{"formula": "bare Pt(111)", "case": "recoil ejection of Pt from the surface, kick 25° from the outward normal at a random open azimuth to the Pt atom, which has 9 Pt-Pt bonds to the surface and is outermost, 0.80 nm² cell at 0 K, one trajectory after a recoil of 10.52 eV", "xc": "r²SCAN molecular dynamics", "height of the Pt atom above its initial position at 19.34 fs [Å]": 0.56, "height of the Pt atom above its initial position at 37.03 fs [Å]": 1.05, "height of the Pt atom above its initial position at 55.63 fs [Å]": 1.54, "height of the Pt atom above its initial position at 75.39 fs [Å]": 2.02, "height of the Pt atom above its initial position at 100.47 fs [Å]": 2.56, "height of the Pt atom above its initial position at 128.18 fs [Å]": 3.04}